* Ta(CH3OH)(CH3O)4(NH2) adsorbed on the N termination of epsilon-TaN(10-11): rev-vdW-DF2 (remark: some starts fell apart, so it may be short-lived) r(Ta–N) within the adsorbate 2.22 Å